Computed values

At the BEEF-vdW on rev-vdW-DF2 geometries level, an ordered monolayer of the carboxylic acid C8H8O2 (R-COOH → RCOO* + ½ H2, R = benzyl) on bare Cu(111) (5.21 molecules per nm², 2 per cell) (remark: not checked against measurements) shows a ΔE_rxn per molecule (vs uncoated surface + gas, negative if favourable) of -0.03 eV and a substrate work function before coating of 4.99 eV.
At the DD-RSH-CAM level, Rh at the Si position (Rh_Si) in hafnon (HfSiO4) shows a shortest Rh–O separation, defect charge +2 of 1.74 Å, an off-center displacement of Rh (charge state +2) of 0.42 Å, a shortest Rh–O separation, defect charge +1 of 1.77 Å, an off-center displacement of Rh (charge state +1) of 0.00 Å, a shortest Rh–O separation, defect charge 0 of 1.82 Å and an off-center displacement of Rh (charge state 0) of 0.01 Å.
According to rev-vdW-DF2//r²SCAN+rVV10, the etch step (*Si)2(*SiCl)SiCl + F(g) → (*Si)2SiClF + *SiCl• (F• breaking the Si-Si dimer bond) on Si(100)-(2×1), with one Cl on each dimer atom (1.18 nm² cell) (remark: not checked against measurements) has a reaction energy ΔE_r from the isolated reactants to the product of -3.87 eV.
At the HSE06 level, a complex of Y at the Hf position and Li in an interstitial position (Y_Hf–Li_i) in monoclinic HfO2 in P21/c (spin-1/2 center with charge -1 and roughly C1 symmetry) (remark: this charge is never the stable one) shows a net spin magnetization summed over all Hf sites of 0.63 electrons, a net spin magnetization summed over all Li sites of 0.01 electrons, a net spin magnetization summed over all O sites of 0.37 electrons and a net spin magnetization summed over all Y sites of 0.00 electrons.
At the HSE06 level, Os on Mg's site in MgO in Fm-3m (charge +3, spin 3/2, about Oh symmetry, nucleus: Os with 6 O at 1.96 to 1.97 Å, part of the defect and with the most spin) shows a spin-up minus spin-down electron count in the atom's Voronoi cell of 2.071 electrons, a s-orbital spin population in the atom's PAW sphere of 0.109 electrons, a p contribution to the site's PAW-sphere spin magnetisation of 0.016 electrons, an integrated d spin density inside the atomic PAW sphere of 2.097 electrons and an atomic f spin population ρ_f (PAW sphere) of -0.022 electrons.
At the PBEsol on HSE06 geometries level, Ag in an interstitial position (Ag_i) in alpha-Al2O3 (net charge +2, spin state S = 1/2, defect symmetry ~Ci) shows a net spin magnetization summed over all Ag sites of 0.41 electrons, a net spin magnetization summed over all Al sites of 0.00 electrons and a net spin magnetization summed over all O sites of 0.59 electrons.
According to r²SCAN+rVV10, B2H6/h-BN (freestanding monolayer) (intact molecule, surface coverage 0.74 nm^-2) has a Q_Bader(adsorbate), net of -0.01 e and a shift in the local vacuum level above the surface upon adsorption of 0.03 eV.
According to rev-vdW-DF2, an interstitial O atom just below the stepped (211) surface of rhodium (least strongly bound atom of the O adlayer (9.9 nm⁻², 7 per cell), lowest-energy site at a depth of up to 2.15 Å, other adatoms remaining on the surface) (remark: metastable, as a structure with another adatom moved lies lower) has a maximum host displacement Δr_max due to all O atoms in the cell of 1.00 Å and a host-lattice strain energy per cell due to all O atoms of 3.95 eV.
At the optB88-vdW//rev-vdW-DF2 level, the reaction N2H4* → 2 NH2* on Mo(321) precovered with 1.8 acac per nm² (1.67 nm² cell, acac: acetylacetonate) (remark: the same calculation in rev-vdW-DF2 missed its lab check on clean surfaces' barriers; the layer has a lower arrangement that the search missed) shows a reaction barrier measured from the adsorbed reactant of 0.11 eV and a reverse activation energy relative to the separately adsorbed products of 3.63 eV.
At the r²SCAN+rVV10 level, a free-standing (001) film of 6 cation layers cut from monoclinic (P21/c) HfO2 (2×1 cell, bare, doped with 2 Y for Hf and 1 O vacancy per 53 Å² cell, dopants in the outermost cation layer) (remark: not checked against measurements) shows a mean Δ bond vector, doped vs undoped, in cation layer 1 from the dopant-side face of 0.68 Å, a mean Δ bond vector, doped vs undoped, in cation layer 2 from the dopant-side face of 0.17 Å, a mean Δ bond vector, doped vs undoped, in cation layer 3 from the dopant-side face of 0.07 Å, a mean Δ bond vector, doped vs undoped, in cation layer 4 from the dopant-side face of 0.03 Å, a mean Δ bond vector, doped vs undoped, in cation layer 5 from the dopant-side face of 0.02 Å and a mean Δ bond vector, doped vs undoped, in cation layer 6 from the dopant-side face of 0.01 Å.
At the r²SCAN+rVV10 level, wurtzite BeO with Zn on 25% of the cation sites (stress-free, one quasi-random Be36Zn12O48 cell) shows an average Bader charge of Be of 1.76 e, an average Bader charge of Zn of 1.29 e and an average Bader charge of O of -1.64 e.
According to HSE06 on r²SCAN+rVV10 geometries, cubic zinc-blende Al0.67Sc0.33N with 8.33% of the cations substituted by Zn and 8.33% by Ti (unstressed, disorder represented by a single Al24Sc16Ti4Zn4N48 quasirandom cell) (remark: not checked against measurements) has a valence band edge relative to the wurtzite VBM, with levels aligned at the anions of 0.04 eV and a CBM relative to wurtzite CBM (aligned at the anions) of 0.02 eV.
At the PBEsol ΔSCF on r²SCAN+rVV10 geometries level, an O atom (bonded to H and O; donating an H bond to N) of intact adsorbed H2O2 on pristine β-Si3N4(0001) (surface coverage 0.67 nm⁻²) (remark: not checked against measurements; the surface is metastable, as it has a lower form; at best metastable, as a reacted form is lower; less sure, as electrons probably drifted into a level that the hole pulls down) shows a ΔE_B(O 1s) relative to gas-phase H2O2 (O bonded to H and O) of -2.94 eV.
According to transition-state theory with Eckart tunneling on ωB97M-V//ωB97X-D3(BJ), the gas-phase ligand exchange Cu(dmap)2 + Zn(C2H5)2 → Cu(C2H5)(dmap) + Zn(C2H5)(dmap) (dmap: 1-dimethylamino-2-propoxide) (remark: not checked against measurements; overstated, as the saddle lies below the reactants) has a log10 of the bimolecular rate constant in cm³/(molecule·s) at 100 °C (high-pressure limit) of -15.2, a log10 of the bimolecular rate constant in cm³/(molecule·s) at 200 °C (high-pressure limit) of -14.7, a log10 of the bimolecular rate constant in cm³/(molecule·s) at 300 °C (high-pressure limit) of -14.9 and a log10 of the bimolecular rate constant in cm³/(molecule·s) at 400 °C (high-pressure limit) of -15.1.
According to LAK on r²SCAN geometries, a Zn atom (bonded to 4 O at 1.93 to 2.20 Å) in amorphous In-Ga-Zn-O (In:Ga:Zn = 3:2:1) (defect-free quenched configuration #5) (remark: such values missed their lab check; a learned potential made the glass) has a ⁶⁷Zn quadrupolar coupling constant C_Q of -26.8 MHz.
According to LAK on r²SCAN geometries, a Ga atom (with a share of the trapped electrons; neighbours O at 1.86, 1.87 and 1.91 Å; nearest metal In at 2.60 Å; 4.75 Å from the defect) at interstitial H (charge -1; as a hydroxyl; nearest metals In at 2.4 Å, Ga at 2.6 Å, In at 2.8 Å, Ga at 3.1 Å and Ga at 3.3 Å) in a-In-Ga-O (cation ratio In:Ga = 1:1) (remark: such values missed their lab check; a learned potential made the glass; metals trap two of the electrons, and in HSE06 such forms are almost never as stable as charge +1) has a quadrupole interaction constant C_Q of the ⁷¹Ga nucleus of -10.2 MHz and a quadrupole asymmetry parameter η of 0.51.
At the ωB97M-V/SMD//B3LYP-D4 level, acid hydrolysis of the Al–As bond in the AlAs cluster model Al(OH)2(H2O)-AsH2 by aqueous H3O⁺ (3 extra explicit water molecules, etchant 1 M, non-lowest alternative pathway, hydrolysis route) (remark: this method missed its lab check; the metal has fewer neighbors than in many solids, so may react far more easily than its film; the metal may hold too few waters; ωB97M-V's barriers on metals are below measured ones) shows a ΔG‡ at 25 °C (maximum rise in G from the reactants or any prior minimum) of 51.2 kJ mol⁻¹.
At the RPBE on r²SCAN geometries level, Sb diffusing by the vacancy mechanism in trigonal W2C in P-31m (substituting for W, as a complex with a vacant W site) (remark: not checked against measurements; the host rearranges differently round the pair and the lone vacancy) shows a vacancy–solute binding energy, positive for attraction of 1.76 eV.
According to HSE06-D3(BJ) on r²SCAN+rVV10 geometries, one Ne atom on free-standing pristine monolayer 1H-MoTe2 (in its physisorption well) has a computed band gap at Γ for a periodic sheet of 63 atoms of 1.52 eV.
At the r²SCAN on r²SCAN+rVV10 geometries level, a surface Ru atom (bonded to 3 H and 9 Ru, and to Si of the adsorbate; 0.2 Å above the adsorbate-free surface's top heavy atom; one of 2 alike) beside intact adsorbed SiH3 on H/Ru(0001) (1 ML, fcc hollow) (surface coverage 0.99 nm⁻²) (remark: a bond of the surface opens) shows a ground-state q_Bader(Ru) of 0.04 e and a Bader atomic charge q(Ru) in the core-hole final state, hole charge counted of -0.26 e.
According to LC-ωPBE-D3(BJ)/SMD//B3LYP-D4, the aqueous cleavage of the Si-Si bond of SiF3-SiH2PH2 (a cluster model of phosphorus-doped silicon) by F⁻ (3 additional explicit water molecules, 1 M etchant, associative mechanism) (remark: this method missed its lab check; no saddle was found, so a constrained structure stands in for it) has a Gibbs free energy of the first transition state (Si-F bond formation) relative to the separated reactants at 25 °C of 30.2 kJ mol⁻¹.
According to LAK on r²SCAN geometries, an O atom (neighbours Ga at 1.92 Å (which has 5 O), In at 2.06 Å (5 O), In at 2.19 Å (5 O); 2.34 Å from the defect) at interstitial H (charge -1; as H on metal; nearest metals Zn at 1.6 Å, In at 1.9 Å, Zn at 2.4 Å, Zn at 2.5 Å and Ga at 2.9 Å) in amorphous In-Ga-Zn-O (In:Ga:Zn = 2:1:3) (remark: such values missed their lab check; a learned potential made the glass; usually not the lowest form at this charge) has a ¹⁷O NMR quadrupolar coupling parameter C_Q of 5.51 MHz and a quadrupole asymmetry parameter η of 0.40.
According to HSE06+D3(BJ), a near-interfacial H_i defect in the a-HfO2/single-layer WS2 heterostructure (4.3 Å from interface 1 in a-HfO2, coordinated by 1 Hf and 1 O in the +1 charge state and by 2 Hf in the -1 charge state) (remark: one site in one model; one charge is only metastable; its depth differs with its charge; this method missed its lab check; includes rebonding) has a mass-weighted displacement ΔQ between charge states +1 and -1 of 9.3 amu^½ Å.
According to r²SCAN-D4/SMD//B3LYP-D4, the aqueous cleavage of the Si-O bond of SiF3-OSiH3 (a cluster model of SiO2) by HF2⁻ (2 further explicit waters, etchant at 1 mol/L, an alternative to the lowest path found, associative path) (remark: this method missed its lab check; rough, as a constrained structure stands in for a saddle) has a ΔG‡ at 25 °C (maximum rise in G from the reactants or any prior minimum) of 27.4 kJ mol⁻¹.
At the HSE06 level, nitrogen vacancy (V_N) in the vicinity of the Al2SiO5/GaN(0001) interface (depth 4.1 Å in GaN, interface 1 = Ga-polar (0001) GaN meeting Al2SiO5, 4 Ga nearest neighbours) (remark: one site in one model; a metastable level; this method missed its lab check) shows a +2/+1 trap level above the valence band edge of amorphous Al2SiO5 of 1.17 eV and an E_c − E(+2/+1), amorphous Al2SiO5 of 4.55 eV.
At the HSE06 on r²SCAN geometries level, an In atom (bonded to 5 O; 3.82 Å from the defect) at an O vacancy holding two H (charge 0; as two H on metals; the missing O was bonded to 1 In, 1 Ga and 2 Zn; nearest metals Zn at 1.9 Å, Zn at 2.0 Å, In at 2.2 Å, Ga at 2.3 Å and Ga at 3.6 Å) in amorphous In-Ga-Zn-O (In:Ga:Zn = 1:4:1) (remark: such values missed their lab check, which had only other elements; a learned potential made the glass; includes a lasting rearrangement of the glass) shows a ¹¹⁵In C_Q of 124 MHz.
According to HSE06, a Si dangling bond (backed by two C and one N) with Sb in place of the Si near the interface of nitrided SiO2 on 4H-SiC(11-20) (0.7 Å into the 4H-SiC from interface 1) (remark: one site in one model) has a total spin magnetisation in charge state 0 of 0.00 μ_B, a d_min of the Sb atom (bond to N, q = 0) of 2.079 Å and an IAO charge of the Sb atom, charge state 0 of 0.97 e.
At the HISS level, a complex of Al at the Zn position and a vacant Zn site (Al_Zn–Va_Zn) in monoclinic InGaZnO4 in P2/m (cation-ordered structure, total magnetic moment 1 μB for q = +2 and 0 μB for q = +1) (remark: one charge is never the lowest (negative U); such barriers missed their lab check, and real ones can be far lower) shows a classical barrier to electron trapping by the defect in charge state +2, from configuration-coordinate curves of 0.09 eV, an E_b (Marcus), electron capture, q = +2 of 0.10 eV, a classical h⁺ capture barrier (CCD curve crossing, q_initial = +1) of 0.00 eV and a Marcus hole-capture barrier, q = +1 of 0.00 eV.
According to PBEsol, the band of the wag of CH2 bonded to C and Zn (mixed with the rock of CH3 bonded to C; one mode per cell) at the reacting site after the step Hf-O-H* + ZnEt2 → Hf-O-ZnEt* + C2H6 (earlier: HfCl4 binds at O-H and loses Cl as HCl, then H2O replaces the grafted group's Cl with OH, releasing HCl (three times)) on Q³ α-cristobalite SiO2(101) surface (4.9 SiOH nm⁻²) (cell covering 1.6 square nanometres) (remark: not checked against measurements; another conformer than in r2SCAN+rVV10; the product may have lower forms; rough, from few k-points) has an absolute IR intensity A per cell (E ∥ surface, both directions summed) of 10 km/mol.
According to PBEsol, a 2-atom Sn cluster on monolayer MoSe2 (lowest form found, unreacted with the surface) (remark: the same calculation in r2SCAN+rVV10 missed its lab check) has a cluster binding energy per atom vs. separated adatoms on the surface (positive = bound) of 0.95 eV and an energy required to detach a single atom from the cluster onto the bare surface as an isolated adatom of 1.90 eV.
At the DD-PBE0 on HSE06 geometries level, Mo at the Ti position (Mo_Ti) in tetragonal SrTiO3 in I4/mcm (charge +1, spin 1/2, about C1 symmetry, nucleus: Ti with 6 O at 1.89 to 2.02 Å, 3.92 Å from the atom with the most spin) (remark: not checked against measurements; some of the distortion may be the host's own) shows a ⁴⁷Ti quadrupolar coupling constant of 3.11 MHz.
According to HSE06, a Ge vacancy with added 4 H near the interface of pseudomorphic Si0.5Ge0.5 on Si(001) (3.5 Å into the Si0.5Ge0.5 from interface 1) (remark: one site in one model; not checked against measurements) has a binding energy relative to 4 free H atoms (positive if bound), Fermi level at mid-gap of Si0.5Ge0.5 of 10.87 eV and a binding energy relative to 4 free H atoms (positive if bound), Fermi level at the CBM of Si0.5Ge0.5 of 10.18 eV.